Calculated properties

GGA-PBEsol predicts that monoclinic ordered Mg0.75Zn0.25Se0.25S0.5Te0.25 (C2) has a volume of 25 Å³ per atom. GGA-PBEsol predicts that trigonal Cd2NiO3 (P-3m1) has a volume of 12 Å³ per atom. r²SCAN predicts that monoclinic Zr2CoGe2 (C2/m) (under 5 GPa) has a volume of 16 Å³ per atom. PET-OMat-S (machine-learned potential) gives tetragonal ordered La2Zn0.5Cd0.5As4 (I-42m) (uniaxial strain ∥ [100]: +0.5%) a volume of 25 Å³ per atom.